PBEsol+D4 run on rhombohedral AlKSbH (R3m, no. 160) finished: static dielectric constant = 9.9
HSE06 run on rhombohedral AlNb2TiC3 (R3m, no. 160) finished: D(E) averaged from about 0.2 eV below to about 0.2 eV above EF = 0.597 states/eV per atom